Calculated properties

We ran r²SCAN on CaPdN (P4/mmm, #123) and found that its mean atomic volume is 16 Å^3/atom.
When ThV2O6(SeO3) (Pbcm) is calculated with r²SCAN, of the electrons alone, at long wavelengths, the refr. index is 2.110 and the Δn is 0.089.
We ran PBEsol with the coupling to phonons on Na2Ti2As2H (I4/mmm) and found that its Sommerfeld constant γ is 6.96 mJ/(mol K²).
When Cs2TiF6 (P-3m1, #164) is calculated with r²SCAN+rVV10, the formation enthalpy is -3.6 eV/atom.
When rock-salt PaP is calculated with GGA-PBEsol, the logarithmic average phonon frequency ω_log is 13.4 meV and the λ × mean-squared phonon energy is 28 meV².
We ran r²SCAN on NaTi2N3 (I4/mmm, #139) and found that its magnetic moment is 0.0 μB per atom.
We ran r²SCAN on BaPtSi (P63/mmc) and found that its mean atomic volume is 25 Å^3/atom.
When IrTeI (C2/m, #12) is calculated with vdW-DF3-opt2, the mass density is 9.05 g/cm³ and the E_compound − E_competing phases is 51 meV per atom.